{"compound": "InGaZnO4 with an amorphous structure", "system": "O atom (bonded to 2 In, 1 Ga and 1 Zn; 3.89 Å from the defect) at an O vacancy (charge 0; the missing O was bonded to 1 In and 3 Zn; nearest metals In at 1.6 Å, Zn at 1.8 Å, Zn at 2.2 Å, Zn at 2.6 Å and In at 3.2 Å)", "method": "LAK on r2SCAN geometries", "remark": "such values missed their lab check; a learned potential made the glass", "oxygen-17 quadrupolar coupling C_Q [MHz]": 1.57}